First-principles data

- gas-phase reaction SbH2(SMe) → SbH2 + SMe: a collision-limit estimate on r²SCAN-D4//PBE0-D3(BJ) (remark: not checked against measurements) log10 of an upper bound on the high-pressure rate constant in s⁻¹ (200 °C) -6.8, log10 of an upper bound on the high-pressure rate constant in s⁻¹ (300 °C) -2.6, log10 of an upper bound on the high-pressure rate constant in s⁻¹ (400 °C) 0.4
- gas-phase reaction P(iPr)3 → P(iPr)2 + iPr: a collision-limit estimate on r²SCAN-D4//PBE0-D3(BJ) (remark: not checked against measurements) log10 of an upper bound on the high-pressure rate constant in s⁻¹ (200 °C) -5.6, log10 of an upper bound on the high-pressure rate constant in s⁻¹ (300 °C) -1.1, log10 of an upper bound on the high-pressure rate constant in s⁻¹ (400 °C) 2.1
- gas-phase reaction Ti(C5Me5)Et3 → Ti(C5Me5)Et2 + Et: a collision-limit estimate on ωB97M(2)//PBE0-D3(BJ) (remark: not checked against measurements) log10 of an upper bound on the high-pressure rate constant in s⁻¹ (200 °C) -4.5, log10 of an upper bound on the high-pressure rate constant in s⁻¹ (300 °C) -0.3, log10 of an upper bound on the high-pressure rate constant in s⁻¹ (400 °C) 2.6
- gas-phase reaction [InH2F]2 → 2 InH2F: a collision-limit estimate on ωB97M-V//PBE0-D3(BJ) (remark: not checked against measurements) log10 of an upper bound on the high-pressure rate constant in s⁻¹ (200 °C) -3.1, log10 of an upper bound on the high-pressure rate constant in s⁻¹ (300 °C) 0.6, log10 of an upper bound on the high-pressure rate constant in s⁻¹ (400 °C) 3.1
- gas-phase reaction Sb(NHtBu)3 → Sb(NHtBu)2 + NHtBu: a collision-limit estimate on CCSD(T)//PBE0-D3(BJ) (remark: not checked against measurements) log10 of an upper bound on the high-pressure rate constant in s⁻¹ (200 °C) -8.1, log10 of an upper bound on the high-pressure rate constant in s⁻¹ (300 °C) -3.1, log10 of an upper bound on the high-pressure rate constant in s⁻¹ (400 °C) 0.5
- the gas-phase reaction Ru(iPr-fmd)2 → Ru(iPr-fmd) + iPr-fmd, iPr-fmd: N,N'-diisopropylformamidinato: a collision-limit estimate on PBE0-D3(BJ) (remark: not checked against measurements; a ground state's spin is unsure) log10 of an upper bound on the high-pressure rate constant in s⁻¹ (200 °C) -24.5, log10 of an upper bound on the high-pressure rate constant in s⁻¹ (300 °C) -16.4, log10 of an upper bound on the high-pressure rate constant in s⁻¹ (400 °C) -10.7
- the gas-phase reaction SiMe3(Me-amd) → SiMe2(Me-amd) + Me, Me-amd: N,N'-dimethylacetamidinato: a collision-limit estimate on ωB97M(2)//PBE0-D3(BJ) (remark: not checked against measurements) log10 of an upper bound on the high-pressure rate constant in s⁻¹ (200 °C) -20.8, log10 of an upper bound on the high-pressure rate constant in s⁻¹ (300 °C) -13.9, log10 of an upper bound on the high-pressure rate constant in s⁻¹ (400 °C) -9.1
- the gas-phase reaction [AlH2Cl]2 → 2 AlH2Cl: a collision-limit estimate on ωB97M(2)//PBE0-D3(BJ) (remark: not checked against measurements) log10 of an upper bound on the high-pressure rate constant in s⁻¹ (200 °C) 3.9, log10 of an upper bound on the high-pressure rate constant in s⁻¹ (300 °C) 6.2, log10 of an upper bound on the high-pressure rate constant in s⁻¹ (400 °C) 7.8
- the gas-phase reaction ZnCl2(NH2Me) → ZnCl2 + MeNH2: a collision-limit estimate on CCSD(T)//PBE0-D3(BJ) (remark: not checked against measurements) log10 of an upper bound on the high-pressure rate constant in s⁻¹ (200 °C) 5.2, log10 of an upper bound on the high-pressure rate constant in s⁻¹ (300 °C) 7.1, log10 of an upper bound on the high-pressure rate constant in s⁻¹ (400 °C) 8.5
- gas-phase reaction ZrCl3(OCH2CF3) → ZrCl3 + OCH2CF3: a collision-limit estimate on CCSD(T)//PBE0-D3(BJ) (remark: not checked against measurements) log10 of an upper bound on the high-pressure rate constant in s⁻¹ (200 °C) -35.0, log10 of an upper bound on the high-pressure rate constant in s⁻¹ (300 °C) -25.5, log10 of an upper bound on the high-pressure rate constant in s⁻¹ (400 °C) -18.8
- gas-phase reaction Bi(vinyl)3 → Bi(vinyl)2 + vinyl: a collision-limit estimate on PBE0-D3(BJ) (remark: not checked against measurements) log10 of an upper bound on the high-pressure rate constant in s⁻¹ (200 °C) -5.6, log10 of an upper bound on the high-pressure rate constant in s⁻¹ (300 °C) -1.2, log10 of an upper bound on the high-pressure rate constant in s⁻¹ (400 °C) 1.8
- the gas-phase reaction YF3 → YF2 + F: a collision-limit estimate on r²SCAN-D4//PBE0-D3(BJ) (remark: not checked against measurements) log10 of an upper bound on the high-pressure rate constant in s⁻¹ (200 °C) -53.9, log10 of an upper bound on the high-pressure rate constant in s⁻¹ (300 °C) -41.5, log10 of an upper bound on the high-pressure rate constant in s⁻¹ (400 °C) -32.8